DFT results

GGA-PBEsol run on WMo2Cr in P4/mmm finished: bulk modulus = 286 GPa
r²SCAN+D3(BJ) run on Hf₂TaS₄Se₂ in C2/m, two-dimensional (2D) nanosheet, 4 layers thick finished: work function = 5.2 eV
GGA-PBEsol run on Mg2Zn2S3Te in Cm, (010) surface, 8.0 Å film finished: ionization potential = 6.0 eV
MGGAC run on TiTaMoRh in F4̄3m, (110) facet, 4.4 Å thick film finished: work function = 4.5 eV
r²SCAN+rVV10 run on ZrGe₂O₆ in P3̄1m, (112̄0) facet, 9.8 Å thick film finished: electron affinity = 3.7 eV
r²SCAN run on NaPoSe₂ in I4₁/amd finished: unit cell dimension a = 6.027 Å, unit-cell edge length c = 11.91 Å
r²SCAN run on Ca₃Mg₇In₄ in P1̄ finished: mean density of states in a window of roughly ±0.4 eV centred on EF = 0.436 states/eV per atom
r²SCAN+SOC run on BaPd₄B in Pnma finished: calculated E_gap = 0.0 eV
GGA-PBEsol run on SrHfP2 in R3m, Sb substituting for P (6-fold site), 1 in 14 finished: mean density of states in a window of roughly ±0.4 eV centred on EF = 0.225 states/eV per atom
r²SCAN run on Mg₂Ru₂P in C2/m finished: unit cell dimension a = 8.491 Å, lattice parameter b = 8.491 Å, unit-cell edge length c = 4.340 Å
AM05 run on Ge₆C in R3m, point defect V_{Ge}× (site 8 of 12), in the carbon-rich limit, using a cell of 42 atoms (remark: doubtful: it includes the strain energy of another functional's geometry) finished: formation enthalpy = 1.8 eV
GGA-PBEsol run on La₆Ge₃I₅ in P1̄, point defect Te_{I} (site 2 of 3), 1 out of 10 finished: energy of substitution = 1.0 eV